Computed values

Compound & Case & Theory & Remark & Result \\
\hline
an antiparallel bilayer of WS2 sliding from AbA BaB to AbA CbC stacking & sites lettered from the bottom, anions in capitals & rev-vdW-DF2 & not checked against measurements & peak interlayer shear stress on sliding from AbA BaB stacking 605 MPa \\
MoSSe/MoSSe bilayer whose lower layer has its S side up and upper layer its S side down (Se-Mo-S then S-Mo-Se from the bottom), sliding from AbA BcB to AbA CaC & under a vertical pressure of 2 GPa, sites lettered from the bottom, anions in capitals & r2SCAN+rVV10 & not checked against measurements & interlayer shear strength 815 MPa; C11 (2D, monolayer) 132.2 N/m; C12 (2D, monolayer) 31.5 N/m \\
stack of two identically oriented MoS2 monolayers gliding from the AbA BcB to the AbA CaC arrangement & under a vertical pressure of 4 GPa, sites lettered from the bottom, anions in capitals & optB86b-vdW & not checked against measurements & interlayer shear strength 1225 MPa \\
antiparallel SnS2-on-ZrS2 bilayer along the AbC AcB → AbC BaC sliding path & sites lettered from the bottom, anions in capitals, strained to a common lattice & optB86b-vdW & not checked against measurements & peak sliding shear stress from the AbC AcB stacking configuration 393 MPa \\
anti-aligned bilayer SnS2 under interlayer sliding (initial stacking AbC AcB, final stacking AbC BaC) & at +4% biaxial strain, sites lettered from the bottom, anions in capitals & optB86b-vdW & not checked against measurements & interlayer shear strength 467 MPa \\
antiparallel bilayer of GaSe-type AlS on HfS2 sliding from AbC AccA to AbC BaaB stacking & sites lettered from the bottom, anions in capitals, strained to a common lattice & LDA & not checked against measurements & interlayer shear strength (τ_max) starting from AbC AccA stacking 415 MPa \\